DFT results

Crystal; Symmetry; Functional; Bulk modulus [GPa]
SrMgF4 (strontium magnesium fluoride); Cmc21; r2SCAN+rVV10; 76